Calculated properties

* tantalum nickel phosphide TaNi₄P₂ (No. 136): MACE-MPA-0 (machine-learned potential) lowest optical phonon at the zone centre (negative if imaginary) 39.59 cm⁻¹
* monoclinic V₆C₅ (No. 12): PET-MAD-S 1.6 (machine-learned potential) lowest optical phonon at the zone centre (negative if imaginary) 201.9 cm⁻¹
* Fr2KAlCl6 (Fm-3m): DFT (PBEsol) lowest optical phonon at the zone centre (negative if imaginary) 34.43 cm⁻¹, mean electronic relative permittivity 2.882, long-wavelength refractive index (mean over directions) 1.698, birefringence (extraordinary less ordinary index) 0.000
* CaPtSn intermetallic (No. 189): PET-OMat-S (machine-learned potential) lowest optical phonon at the zone centre (negative if imaginary) 66.12 cm⁻¹
* IrRhGe4 (I41/amd): DFT (PBEsol) lowest optical phonon at the zone centre (negative if imaginary) 67.96 cm⁻¹
* Sc₃Se₂S₂ (No. 12): PET-OMAD-S (machine-learned potential) lowest optical phonon at the zone centre (negative if imaginary) 98.11 cm⁻¹
* Y2Hf2Ir3 (R-3m): MACE-MPA-0 (machine-learned potential) lowest optical phonon at the zone centre (negative if imaginary) 77.70 cm⁻¹
* BaAu₂ZnIn intermetallic (No. 119): PET-OMat-S (machine-learned potential) lowest optical phonon at the zone centre (negative if imaginary) 45.49 cm⁻¹
* Ca2NiCuSn4 (Amm2): DFT (PBEsol) lowest optical phonon at the zone centre (negative if imaginary) 26.19 cm⁻¹
* TaW₂Mo₂ intermetallic (No. 166): PET-OMat-S (machine-learned potential) lowest optical phonon at the zone centre (negative if imaginary) 160.5 cm⁻¹
* calcium mercury oxide CaHgO₂ (No. 194): MACE-MPA-0 (machine-learned potential) lowest optical phonon at the zone centre (negative if imaginary) 21.44 cm⁻¹
* yttrium gallium telluride Y₂GaTe (No. 166): r2SCAN meta-GGA lowest optical phonon at the zone centre (negative if imaginary) 116.6 cm⁻¹
* chromium indium chloride Cr₂InCl₆ (No. 162): PET-OMat-S (machine-learned potential) lowest optical phonon at the zone centre (negative if imaginary) 44.76 cm⁻¹
* platinum palladium telluride PtPd₂Te₆ (No. 148): DFT (PBEsol) lowest optical phonon at the zone centre (negative if imaginary) 80.94 cm⁻¹
* Ti2Rh3Cu (P-3m1): PET-OMat-S (machine-learned potential) lowest optical phonon at the zone centre (negative if imaginary) 64.04 cm⁻¹
* Ti₄FeZn intermetallic (No. 123): MACE-MPA-0 (machine-learned potential) lowest optical phonon at the zone centre (negative if imaginary) 115.4 cm⁻¹
* indium aluminum antimonide InAl₄Sb₅ (No. 119): PET-MAD-S 1.6 (machine-learned potential) lowest optical phonon at the zone centre (negative if imaginary) 40.70 cm⁻¹
* InGa₅Te₃Se₃ (No. 8): rVV10 lowest optical phonon at the zone centre (negative if imaginary) 40.59 cm⁻¹
* InGeTe₃ (No. 148): rVV10 lowest optical phonon at the zone centre (negative if imaginary) 27.36 cm⁻¹
* Mn₅Fe₂Ni₃ intermetallic (No. 123): SevenNet-l3i5 (machine-learned potential) lowest optical phonon at the zone centre (negative if imaginary) 80.51 cm⁻¹
* Pt4NiCu4 (I4/mmm): PET-OMat-S (machine-learned potential) lowest optical phonon at the zone centre (negative if imaginary) 78.30 cm⁻¹
* V₃Mn₂Fe intermetallic (No. 123): DFT (PBEsol) lowest optical phonon at the zone centre (negative if imaginary) 129.0 cm⁻¹
* titanium niobium silicide TiNbSi₄ (No. 22): PET-OMAD-S (machine-learned potential) lowest optical phonon at the zone centre (negative if imaginary) 177.9 cm⁻¹
* Fe₂Al intermetallic (No. 141): DFT (PBEsol) lowest optical phonon at the zone centre (negative if imaginary) 110.6 cm⁻¹
* YInSe3 (R3c): PET-MAD-S 1.6+D3(BJ) (machine-learned potential) lowest optical phonon at the zone centre (negative if imaginary) 56.71 cm⁻¹
* FeCu₂Al₄ intermetallic (No. 166): SevenNet-0 (machine-learned potential) lowest optical phonon at the zone centre (negative if imaginary) 81.19 cm⁻¹
* TiNbVSn (F-43m): SevenNet-l3i5 (machine-learned potential) lowest optical phonon at the zone centre (negative if imaginary) 137.2 cm⁻¹
* FrICl₂ (No. 166): SG4 lowest optical phonon at the zone centre (negative if imaginary) 34.76 cm⁻¹, mean electronic relative permittivity 3.455, long-wavelength refractive index (mean over directions) 1.859, birefringence (extraordinary less ordinary index) 0.447
* Ca2NiCu (R3m): MACE-MPA-0 (machine-learned potential) lowest optical phonon at the zone centre (negative if imaginary) 106.3 cm⁻¹
* Hf₄Zr₃Ti intermetallic (No. 31): DFT (PBEsol) lowest optical phonon at the zone centre (negative if imaginary) 48.59 cm⁻¹
* LaYPd₂In₄ intermetallic (No. 38): DFT (PBEsol) lowest optical phonon at the zone centre (negative if imaginary) 70.66 cm⁻¹
* diyttrium triselenide (No. 15): SevenNet-0+D3(BJ) (machine-learned potential) lowest optical phonon at the zone centre (negative if imaginary) 39.29 cm⁻¹